DFT results

## HfZrO4 in Pc, C on O's site next to W on Hf's site, polar orthorhombic phase, Hf and Zr in alternate (001) planes, charge +1, spin 1/2, on the O site with 2 Hf and 1 Zr at a mean 2.11 Å, about C1 symmetry, nucleus: W with 1 C at 1.85 Å and 6 O at 1.99 to 2.28 Å, part of the defect, 1.85 Å from the atom with the most spin
DD-PBE0 on HSE06 geometries results
remark: transition-metal guests' couplings missed their lab check; this charge is never the stable one; the orbital term is left out, and may be large; the isotropic part lacks core polarization
axial ¹⁸³W hyperfine coupling b (A∥ = a + 2b): -9.16 MHz